Compound, Symmetry, Theory, Remark, Energy relative to the composition-weighted average of MgAg and LiAg in their Pm-3m forms [meV/atom]
cubic Ag4Mg3Li, "Im-3m, cubic", DFT-PBE, doubtful, -3.190